First-principles data

Experiment gives Bi2CuO4 (P4/ncc) a density of 8.56 g/cm³. At the r²SCAN level, copper bismuthate (#14) shows a density of 8.72 g/cm³ and a cohesive energy of 3.89 eV/atom.

According to r²SCAN+rVV10, lutetium oxide chloride (#166) has a density of 6.88 g/cm³, an energy above competing phases of -110 meV/atom and a cohesive energy of 6.33 eV/atom.

Measurements on Fe2O3 (trigonal, R-3c) find a density of 5240 kg/m³ (293 K). At the r²SCAN+U level, iron sesquioxide (#36) shows a density of 3.33 g/cm³.

According to r²SCAN+rVV10, dicesium uranium hexabromide (#139) has a density of 4.91 g/cm³, an energy above competing phases of 37 meV/atom and a cohesive energy of 3.71 eV/atom.

At the r²SCAN level, PtAgO<sub>3</sub> (#227) shows a density of 9.22 g/cm³, a cohesive energy of 3.84 eV/atom and a states at Fermi level of 0.54 per eV per atom.

In the lab, NaVO3 (β, metamunirite, Pnma) shows a density of 2.877 g/cm³ (synthetic, specific gravity). According to r²SCAN, sodium trioxovanadate(V) (#12) has a density of 2.65 g/cm³ and a cohesive energy of 5.32 eV/atom.

At the r²SCAN+rVV10 level, CaCsP (#129) shows a density of 3.31 g/cm³, an energy above competing phases of -103 meV/atom and a cohesive energy of 3.19 eV/atom.

According to r²SCAN, Pd<sub>3</sub>Ni<sub>9</sub>Ti<sub>4</sub> (#38) has a density of 8.78 g/cm³, an energy above competing phases of 33 meV/atom, a cohesive energy of 5.04 eV/atom and a states at Fermi level of 0.19 per eV per atom.